First-principles data

Crystal & Space group & Functional & Result \\
\hline
K₂CrBr₄ & P4/mmm & r2SCAN+U+rVV10 & mean Bader basin volume (K) 21.4 Å³; mean Bader basin volume (Cr) 17.9 Å³; mean Bader basin volume (Br) 39.6 Å³ \\
BiPtTe & P213 & r2SCAN+rVV10 & mean Bader basin volume (Bi) 24.8 Å³; mean Bader basin volume (Pt) 22.8 Å³; mean Bader basin volume (Te) 27.3 Å³ \\
AgInSeS & Cc & r2SCAN+rVV10 & mean Bader basin volume (Ag) 23.0 Å³; mean Bader basin volume (In) 20.0 Å³; mean Bader basin volume (Se) 32.2 Å³; mean Bader basin volume (S) 27.9 Å³ \\
Mn2S3 & C2/m & DFT-r2SCAN & mean Bader basin volume (Mn) 10.0 Å³; mean Bader basin volume (S) 24.3 Å³ \\
Rb₄RhAsCl₁₂ & P4/mmm & r2SCAN+rVV10 & mean Bader basin volume (Rb) 26.0 Å³; mean Bader basin volume (Rh) 12.9 Å³; mean Bader basin volume (As) 10.4 Å³; mean Bader basin volume (Cl) 28.4 Å³ \\
Hf₃NiRh₂Al₃ & P6̄2m & DFT-r2SCAN & mean Bader basin volume (Hf) 13.8 Å³; mean Bader basin volume (Ni) 24.4 Å³; mean Bader basin volume (Rh) 25.4 Å³; mean Bader basin volume (Al) 10.1 Å³ \\
K₂RuTe₃O₁₂ & R3̄m & DFT-r2SCAN & mean Bader basin volume (K) 22.5 Å³; mean Bader basin volume (Ru) 10.6 Å³; mean Bader basin volume (Te) 8.5 Å³; mean Bader basin volume (O) 14.6 Å³ \\
LaPt₂Ge₃ & I4/mmm & DFT-r2SCAN & mean Bader basin volume (La) 20.8 Å³; mean Bader basin volume (Pt) 22.4 Å³; mean Bader basin volume (Ge) 17.7 Å³ \\